{"formula": "iPrOH adsorbed on Si(100)-(2×1), with one NH2 and one H on each dimer, and every NH2 on the same side of the row", "case": "coverage 0.85 per nm², intact", "xc": "r2SCAN+rVV10", "sum of the net atomic Bader charges over the adsorbate [e]": -0.04, "VL shift upon adsorption [eV]": 0.18}